First-principles data

copper in Fm-3m, substitutional Mn-S pair (both on Cu sites), cell with 108 lattice sites, actual separation 2.50 Å, nominal site separation 2.53 Å, 4 mutual host neighbours by DFT-r2SCAN => shortest sulfur-copper distance 2.56 Å, distance of the sulfur atom from its nominal lattice position 0.00 Å